Computed values

At the r²SCAN with spin–orbit coupling level, K2GeAs2 (Ibam) (remark: The undoped crystal's own electrons and holes change the coefficient by 10 μV/K or more up to 10¹⁸ per cm³ at 900 K, and the second set's often at heavier doping and lower temperature too. Those values hang on the gap, and on giving electrons and holes the same relaxation time. r2SCAN usually makes a gap too narrow. HSE06 gives these bands a gap of 1.58 eV) shows a σaa/τ at zero doping and T = 600 K of 8.7e-05 ×10¹⁸ per Ω m s, a σaa/τ at zero doping and T = 900 K of 0.0055 ×10¹⁸ per Ω m s, an intrinsic b-axis conductivity normalised by the relaxation time τ at 600 K of 9.4e-05 ×10¹⁸ per Ω m s, an intrinsic b-axis conductivity normalised by the relaxation time τ at 900 K of 0.0058 ×10¹⁸ per Ω m s, a conductivity-to-relaxation-time ratio (undoped, c direction, 600 K) of 0.00030 ×10¹⁸ per Ω m s and a conductivity-to-relaxation-time ratio (undoped, c direction, 900 K) of 0.021 ×10¹⁸ per Ω m s.